First-principles data

crystal, space group, functional, excess enthalpy over a mechanical mixture of I-42m InAl3P4 and I-42m InAl3As4 [meV/atom]
InAl3As2P2, No. 5, r2SCAN meta-GGA, 3.037